Simulation summary

[PET-OMAD-S (machine-learned potential)] GeBiSbS4 (R3m), neutral Sb-on-Ge antisite, 28-atom cell, from the pure elements (remark: doubtful: it includes the strain energy of another functional's geometry): formation energy = -0.08 eV